AlHf₈ (I4/mmm, No. 139), (100) surface plane, 9.4 Å film by MACE-MPA-0 (machine-learned potential) → surface energy 2.0 J/m²
AgPdY₂ (P4/mmm, No. 123), (110) surface plane, 5.0 Å film by DFT (PBEsol) → surface energy 1.0 J/m²
BeRbF₃ (P2₁2₁2₁, No. 19), (001) surface plane, 12.5 Å film by SevenNet-0 (machine-learned potential) → surface energy 0.2 J/m²
Al₃RhSc₃Si₂ (P6̄2m, No. 189), (101̄0) surface plane, 22.8 Å film by r²SCAN+rVV10 → surface energy 1.7 J/m²